First-principles data

| compound | case | method | remark | quadrupole coupling C_Q of ⁶⁷Zn [MHz] |
|---|---|---|---|---|
| amorphous InGaZnO$_4$ cooled from the melt at 270 K/ps | Zn atom (bonded to 5 O at 1.88 to 2.24 Å), no defects, quench #1 | HSE06 on r²SCAN geometries | such values missed their lab check; a learned potential made the glass | -24.3 |